| Compound | Symmetry | System | Functional | Remark | Result |
|---|---|---|---|---|---|
| hydrogen interstitial (H_i) in amorphous Ga₂O₃ | - | q = -1, H attached to an O that binds Ga at 1.90 Å and 2.04 Å, with the second-nearest O 1.53 Å from H | r2SCAN meta-GGA | a learned potential made the glass; this method's wavenumbers just missed their lab check | harmonic O-H stretch wavenumber 2955 cm-1; O-H bond length 1.000 Å; Bader charge of H 0.62 e |
| pristine C54 TiSi₂(001) | - | surface Ti atom (bonded to 5 Si, and to Cl of the adsorbate; 0.1 Å above the adsorbate-free surface's top heavy atom) beside reacted HCl (split into Cl (on Ti) and H (on Si and Ti)), adsorbate coverage of 0.64 per nm² | PBEsol ΔSCF on r2SCAN+rVV10 geometries | its lab check passed, but had no case like this; the thin slab distorts; the surface is metastable, as it has a lower form; includes a rearrangement of the slab; its calibration, in a metal, may not carry over; other products may be lower | core-level Ti 2p3/2 binding energy (from the Fermi level, calibrated to one measured line) 454.16 eV |
| amorphous SiO₂ with 4.1 OH/nm² | - | reaction O-H* + MoO2Cl2 → O-MoO2Cl* + HCl at a full inhibitor layer of 1,2,4-triazole (bound by triazole + OH* → C2H2N3* + H2O; 3.4 per nm²), less one molecule per cell,, surface cell area 1.45 nm² | r2SCAN+rVV10 | one patch of a glass that a learned potential made; the slab has a lower form | reacting H-Cl distance at the transition state 1.53 Å; reacting Mo-O distance at the transition state 2.06 Å; reacting O-H distance at the transition state 1.22 Å; reacting Mo-Cl distance at the transition state 3.15 Å |
| single gas-phase pair of neutral F and Kr atoms | - | lowest-energy electronic solution found, interaction potential in units of the bare nucleus–nucleus Coulomb energy | scalar-relativistic r2SCAN | not checked against measurements | screening function (1.6 Å apart) 0.00108; screening function (1.8 Å apart) 0.000387; screening function (2 Å apart) 5.48e-05; screening function (2.2 Å apart) -8.02e-05; screening function (2.4 Å apart) -0.000117 |
| neutral F loss channel in DEA to gaseous TaF₅(PH₃) leaving TaF₄(PH₃)⁻ as a loosely bound complex | - | - | r2SCAN-D4//ωB97X-D3(BJ) | not checked against measurements | thermochemical threshold energy at 0 K 4.85 eV |
| hydroxylated monoclinic ZrO2(-111), with 4.5 bridging OH per nm² | - | etch step *Zr + *OH + HCl(g) + H2O(g) → *Zr-Cl + H2O(g) + H2O(g) (HCl turning OH into H2O, with H2O as the proton's relay), 1.33 nm² cell | r2SCAN+rVV10 | - | length of the new Zr-Cl bond in the product 2.49 Å |
| θ-Al₂O₃ | C2/m, no. 12 | vacancy on the Al sublattice, charge 0, spin 3/2, on the Al site with 4 O at a mean 1.77 Å, about C2 symmetry, nucleus: O with 3 Al at 1.75 to 1.85 Å, 2.7 Å from the atom with the most spin, mean of 2 alike | r2SCAN on HSE06 geometries | the ground state is unsure | quadrupole coupling eQVzz/h of ¹⁷O 3.43 MHz; net spin on the atom (in its Voronoi cell) 0.026 electrons |
| surface reaction cyclo[C(CH₂CH₃)CH₂CH₂CH₂CH](ads) → cyclo[C(CH₂CH₃)CH₂CH₂CHCH](ads) + H(ads) on Ir(211) | - | - | r2SCAN+rVV10//rev-vdW-DF2 | not checked against measurements | reaction energy (each species adsorbed separately) -0.73 eV |
| polar orthorhombic (Pca21) ZrO₂ with In on 6.25% of the cation sites and compensating vacancies on 1.56% of the O sites | - | (001) layer strained biaxially by -2%, random alloy modelled by a single Zr₃₀In₂O₆₃ SQS, no domain walls, long axis as 1 and polarization direction as 3, fluorite taken as the nonpolar reference | r2SCAN meta-GGA | not checked against measurements | piezoelectric constant e31 -0.81 C/m²; piezoelectric constant e32 -1.64 C/m²; piezoelectric constant e15 0.00 C/m²; piezoelectric constant e24 0.81 C/m² |
| p(2×2) asymmetric-dimer reconstruction of clean Si(100) | - | Si atom (in SiH3; bonded to 3 H, and to Si of the surface) of reacted SiH3Cl (split into SiH3 (on Si) and Cl (on Si)), adsorbate coverage of 0.85 per nm² | HSE06 ΔSCF on r2SCAN+rVV10 geometries | its lab check passed, but had no case like this; other products may be lower | core-level Si 2p3/2 binding energy (from the vacuum level of the adsorbate-free surface, calibrated to one measured line) 105.17 eV; core-level Si 2p3/2 binding-energy shift (relative to the substrate's own line) 0.88 eV |
| oxygen vacancy (V_O) in the vicinity of the Si₄O₅N₂/Si(001) interface | - | 2.7 Å from interface 2 in a-Si₄O₅N₂, coordinated by 2 Si | r2SCAN meta-GGA | one site in one model; one charge is only metastable; the same calculation in HSE06 missed its lab check | transition level above valence band of Si (+1/0) -0.78 eV |
| HCN(a) → CH(a) + N(a) on the Si-terminated (101̄2) face of NbSi₂ | - | - | harmonic transition-state theory on RPBE//rev-vdW-DF2 | the barrier may be far too high, as the path may not begin at the reactant's lowest pose | log10 of the forward rate constant in s⁻¹ (200 °C) 3.8; log10 of the forward rate constant in s⁻¹ (300 °C) 5.5; log10 of the forward rate constant in s⁻¹ (400 °C) 6.7; log10 of the reaction probability per collision from the gas (300 °C) -0.6 |
| reaction HF* + O* → OH* + F* on Mo(110) | - | - | harmonic transition-state theory on RPBE//rev-vdW-DF2 | - | log10 of the forward rate constant in s⁻¹ (200 °C, per site at unit coverages) 11.2; log10 of the forward rate constant in s⁻¹ (300 °C, per site at unit coverages) 11.3; log10 of the forward rate constant in s⁻¹ (400 °C, per site at unit coverages) 11.3; log10 of the backward rate constant in s⁻¹ (300 °C, per site at unit coverages) 9.9 |
| C-doped Σ11 (332)[11̄0] symmetric tilt grain boundary in fcc Cu | - | one impurity atom per 1.20 nm² | RPBE | only its sign in r2SCAN was checked against measurements | Rice-Wang change in the work of separation per solute atom (negative if embrittling) (solute at its most stable site on either fracture surface) 0.26 eV |
| clean W(110) | - | surface W atom (bonded to 10 W, and to C and O of the adsorbate; 0.2 Å above the adsorbate-free surface's top heavy atom; one of 2 alike) beside reacted acetic acid (split into C2H4O (on W) and O (on W)), adsorbate coverage of 0.88 per nm² | RPBE ΔSCF on r2SCAN+rVV10 geometries | its lab check passed, but had no case like this; other products may be lower | core-level W 4f7/2 binding energy (from the Fermi level, calibrated to one measured line) 31.41 eV; core-level W 4f7/2 binding-energy shift (relative to the substrate's own line) 0.02 eV |
| tetragonal (P42/nmc) ZrO2 with Gd on 6.25% of the cation sites and compensating vacancies on 1.56% of the O sites | - | clamped to the polar phase's (001) plane at -3% biaxial strain, in its own lowest orientation, one quasi-random Zr30Gd2O63 cell | DFT (PBEsol) | not checked against measurements | shortest edge of the pseudocubic cell 4.924 Å; middle edge of the pseudocubic cell 5.104 Å; longest edge of the pseudocubic cell 5.210 Å |
| gas-phase reaction AsCl2(NHtBu) → AsCl2 + NHtBu | - | - | a collision-limit estimate on ωB97M(2)//PBE0-D3(BJ) | not checked against measurements | log10 of an upper bound on the high-pressure rate constant in s⁻¹ (200 °C) -11.5; log10 of an upper bound on the high-pressure rate constant in s⁻¹ (300 °C) -6.0; log10 of an upper bound on the high-pressure rate constant in s⁻¹ (400 °C) -2.1 |
| intermediate of the gas-phase ligand exchange Al(CH3CH(CH3)O)(CH3)2 + SiH2Cl2 → Al(CH3)2Cl + SiH2ClOCH(CH3)2 | - | singlet, containing both reactant and product bonds, off the reaction pathway | PW6B95-D3(BJ)//ωB97X-D3(BJ) | not checked against measurements | enthalpy at 298 K relative to the separated reactants -66.0 kJ/mol |
| ferroelectric orthorhombic HfO₂ | - | vacancy on the O sublattice, charge -1, spin 1/2, on the O site with 4 Hf at a mean 2.18 Å, about C1 symmetry, nucleus: Hf with 7 O at 2.03 to 2.26 Å, 5.86 Å from the atom with the most spin | HSE06 hybrid DFT | hardly checked against measurements for such a metal; the electron may be partly the host's own; the orbital term is left out, and may be large; the isotropic part lacks core polarization | isotropic ¹⁷⁷Hf hyperfine coupling a 10.2 MHz; axial ¹⁷⁷Hf hyperfine coupling b (A∥ = a + 2b) 0.40 MHz |
| adsorbed HCN on N/Ti-terminated TiN(100) | - | - | detailed balance with unit sticking on r2SCAN+rVV10//rev-vdW-DF2 | the same calculation in rev-vdW-DF2 missed its lab check on binding energies | log10 of the desorption rate constant in s⁻¹ (200 °C) 7.3; log10 of the desorption rate constant in s⁻¹ (300 °C) 8.9; log10 of the desorption rate constant in s⁻¹ (400 °C) 10.0 |
| bare wurtzite ZnO(10-10) | - | ordered monolayer of the thiol C12H26S (R-SH → RS* + H*, R = dodecyl, H* on a surface anion), areal density 2.98 nm⁻², 1-molecule supercell | rev-vdW-DF2 | this kind of calculation missed its lab check | monolayer thickness (from the uncoated surface's top atom to the molecules', not counting H) 9.8 Å |
| gaseous Mg(NEt2)(OH) | - | name: (diethylamido)(hydroxo)magnesium | PBE0-D3(BJ)//ωB97X-D3(BJ) | not checked against measurements | vertical ionization energy 7.26 eV; adiabatic ionization energy 7.04 eV; adiabatic electron affinity 0.36 eV; anion vertical detachment energy 1.09 eV |
| reaction Ru(acac)2(CO)2* → Ru(acac)2(CO)* + CO* on Ru(0001) precovered with 1.3 acac per nm² | - | 1.59 nm² cell, acac: acetylacetonate | harmonic transition-state theory on RPBE//rev-vdW-DF2 | may be too fast, as any rise to the separated fragments isn't counted; the reactant is unbound in this method, so this means little | log10 of the forward rate constant in s⁻¹ (200 °C) 9.6; log10 of the forward rate constant in s⁻¹ (300 °C) 10.2; log10 of the forward rate constant in s⁻¹ (400 °C) 10.7 |
| orthorhombic Ta₅B₆ | Cmmm, no. 65 | r2SCAN cell and atomic positions, with b > c > a | r2SCAN + Boltzmann transport with a constant mean free path | not checked against measurements | transverse orbital magnetoresistance Δρ/ρ (averaged over three axes, with field times mean free path at 100 T nm) 2.0 %; transverse orbital magnetoresistance Δρ/ρ (averaged over three axes, with field times mean free path at 1000 T nm) 52 %; longitudinal orbital magnetoresistance Δρ/ρ (averaged over three axes, with field times mean free path at 100 T nm) 0.73 %; longitudinal orbital magnetoresistance Δρ/ρ (averaged over three axes, with field times mean free path at 1000 T nm) 14 % |